HSE06 with 10% exact exchange run on InV2O5 (C2/c), share: 10 finished: band gap by HSE06 with 10% exact exchange = 0.00 eV